Formula & Symmetry & Functional & Result \\
\hline
C20H6F10N2O2 & P-1 & r²SCAN+rVV10 & per-atom electron population of the occupied C(2p) states 2.4; occupied C 2p band center relative to the valence band maximum -5.42 eV; per-atom electron population of the occupied H(1s) states 0.6; occupied H 1s band center relative to the valence band maximum -6.09 eV; per-atom electron population of the occupied O(2p) states 4.7; occupied O 2p band center relative to the valence band maximum -3.09 eV \\
Pd6ZnIn3 & P21/m & r2SCAN meta-GGA & per-atom electron population of the occupied Pd(4d) states 9.4; DOS-weighted average of E − E_F over occupied Pd 4d states -3.04 eV; per-atom electron population of the occupied Zn(3d) states 10; DOS-weighted average of E − E_F over occupied Zn 3d states -7.38 eV; per-atom electron population of the occupied In(5s) states 1.1; DOS-weighted average of E − E_F over occupied In 5s states -6.57 eV \\